Simulation summary

r2SCAN+rVV10 gives K2MgCl4 (I4/mmm) a bulk over shear modulus of 2.12, a longitudinal sound speed of 4.52 km/s, a transverse sound speed of 2.43 km/s, a mean sound speed of 2.71 km/s, a Debye temperature of 271 K and a minimum lattice thermal conductivity of 0.59 W/(m K).
r2SCAN meta-GGA predicts that SrCu3Au2 (P6/mmm) has a volume of 18 Å³ per atom.
r2SCAN meta-GGA gives ScMg4 (I4/mmm) a plasma frequency of 4.83 eV, a rms Fermi velocity of 6.44 ×10⁵ m/s, a resistivity times mean free path of 14.5 ×10⁻¹⁶ Ω m², a lowest plasma frequency of 4.45 eV, a highest plasma frequency of 5.01 eV and a resistivity times mean free path along best axis of 13.3 ×10⁻¹⁶ Ω m².
r2SCAN+U+rVV10 gives Cs2VBr2Cl4 (I4/mmm) a net moment of 0.1 μB per atom.